First-principles data

the aqueous conversion of [Zn(H2PO4)(H2O)5]⁺ (octahedral, singlet, ligand bound by 1 phosphoryl O, protonated at phosphoryl O ×2) to [Zn(H2PO4)(H2O)4]⁺ (trigonal bipyramidal, singlet, ligand bound by 1 phosphoryl O, protonated at phosphoryl O ×2), balanced by liquid water; ligand, in any protonation state: phosphate by ωB97M-V/SMD//B3LYP-D4 with no outer waters (remark: not checked against measurements) -> standard Gibbs energy change (ΔG°, 25 °C) 12.4 kJ mol⁻¹
aqueous conversion of [MoO(HO2)(O2)2(H2O)]⁻ (roughly pentagonal bipyramidal, singlet, ligand bound by 5 O, protonated at O) to [MoO(H2O2)(O2)2(OH)]⁻ (pentagonal bipyramidal, singlet, ligand bound by 4 O and 1 OH, protonated at O and coordinated O), balanced by liquid water; ligand, in any protonation state: peroxide by ωB97M-V/SMD//B3LYP-D4 with no outer waters (remark: not checked against measurements) -> standard Gibbs energy change (ΔG°, 25 °C) 5.3 kJ mol⁻¹
the aqueous conversion of [Zn(C2HO4)(H2O)4]⁺ (octahedral, singlet, ligand bound by 2 carboxyl O, protonated at carboxyl O) to [Zn(C2HO4)(H2O)5]⁺ (octahedral, singlet, ligand bound by 1 carboxyl O, protonated at carboxyl O), balanced by liquid water; ligand, in any protonation state: oxalate by LC-ωPBE-D3(BJ)/SMD//B3LYP-D4 with no outer waters (remark: not checked against measurements) -> standard Gibbs energy change (ΔG°, 25 °C) 10.7 kJ mol⁻¹
aqueous conversion of [Co(NH3)4(H2O)2]²⁺ (octahedral, quartet) to [Co(NH3)4]²⁺ (tetrahedral, quartet), balanced by liquid water by ωB97M-V/SMD//B3LYP-D4 with 12 explicit outer waters and a learned potential's vibrations (remark: not checked against measurements; unsure by about 10 kJ/mol) -> standard Gibbs energy change (ΔG°, 25 °C) 37.0 kJ mol⁻¹
aqueous conversion of [Fe(CN)3(H2O)3]⁻ (octahedral, quintet, ligand bound by 3 C) to [Fe(CN)3(H2O)2]⁻ (trigonal bipyramidal, quintet, ligand bound by 3 C), balanced by liquid water; ligand, in any protonation state: cyanide by ωB97M-V/SMD//B3LYP-D4 with 12 explicit outer waters and a learned potential's vibrations (remark: not checked against measurements; unsure by about 10 kJ/mol; a species may have a lower form) -> standard Gibbs energy change (ΔG°, 25 °C) 23.0 kJ mol⁻¹
aqueous conversion of [Sc(C2H5O7P2)(OH)(H2O)3]⁻ (distorted octahedral, singlet, ligand bound by 2 phosphoryl O, protonated at alcohol O and phosphoryl O) to [Sc(C2H5O7P2)(OH)(H2O)2]⁻ (octahedral, singlet, ligand bound by 3 phosphoryl O, protonated at alcohol O and phosphoryl O), balanced by liquid water; ligand, in any protonation state: 1-hydroxyethane-1,1-diphosphonate by ωB97M-V/SMD//B3LYP-D4 with no outer waters (remark: not checked against measurements) -> standard Gibbs energy change (ΔG°, 25 °C) 10.2 kJ mol⁻¹
aqueous conversion of [In(NH3)2(H2O)4]³⁺ (octahedral, singlet) to [In(NH3)2(H2O)5]³⁺ (pentagonal bipyramidal, singlet), balanced by liquid water by ωB97M-V/SMD//B3LYP-D4 with 12 explicit outer waters and a learned potential's vibrations (remark: not checked against measurements; unsure by about 10 kJ/mol) -> standard Gibbs energy change (ΔG°, 25 °C) 23.0 kJ mol⁻¹
the aqueous conversion of [Fe(C2H3O2)2(H2O)4]⁺ (octahedral, sextet, ligand bound by 2 carboxyl O) to [Fe(C2H3O2)2(H2O)3]⁺ (pentagonal bipyramidal, sextet, ligand bound by 4 carboxyl O), balanced by liquid water; ligand, in any protonation state: acetate by PBE0-D3(BJ)/SMD//B3LYP-D4 with no outer waters (remark: not checked against measurements) -> standard Gibbs energy change (ΔG°, 25 °C) 7.0 kJ mol⁻¹